Computed values

Formula & Space group & Functional & Remark & Magnetocrystalline anisotropy K per atom (K > 0 for an easy axis) [meV/atom] & Volumetric magnetocrystalline anisotropy K$_{mc}$ (positive for easy axis, negative for easy plane) [MJ/m³] \\
\hline
tetragonal Co$_{2}$Pd$_{2}$Ni & I4mm, #107 & DFT-LDA & doubtful & -0.059 & -0.805 \\